DFT results

Q: What does LAK give for CrVMoTaC2 (space group P4mm)?
A: The heat of formation is -0.20 eV per atom.